{"compound": "4H-silicon carbide", "system": "carbon–silicon divacancy, h site of Si, k site of C, net magnetization 2 μB in the 0 charge state and 1 μB in the -1 charge state, -1 charge state in a metastable structure", "method": "HSE06", "remark": "the spin is unsure", "mass-weighted displacement ΔQ between the charge states (0/-1) [amu^½ Å]": 0.87, "largest displacement of an atom between the charge states (0/-1) [Å]": 0.06}
{"compound": "α-quartz silica", "system": "Al-on-Si substitution, total magnetic moment 1 μB for q = 0 and 0 μB for q = -1", "method": "r²SCAN", "mass-weighted displacement ΔQ between the charge states (0/-1) [amu^½ Å]": 1.08, "largest displacement of an atom between the charge states (0/-1) [Å]": 0.06}
{"compound": "m-hafnium oxide", "system": "complex formed by a F-on-O substitution and H at an interstitial site, 3-fold Hf-coordinated O site, mean distance 2.08 Å, total magnetic moment 0 μB for q = +2 and 1 μB for q = +1", "method": "HISS", "remark": "one charge is never the lowest (negative U); the pair isn't bound at some charges", "mass-weighted displacement ΔQ between the charge states (+2/+1) [amu^½ Å]": 2.46, "largest displacement of an atom between the charge states (+2/+1) [Å]": 0.20}
{"compound": "α-Al2O3", "space_group": "R-3c", "system": "interstitial C, net spin 1 μB at charge -1 and 0 μB at charge -2", "method": "DD-r2SCAN", "mass-weighted displacement ΔQ between the charge states (-1/-2) [amu^½ Å]": 3.21, "largest displacement of an atom between the charge states (-1/-2) [Å]": 0.41}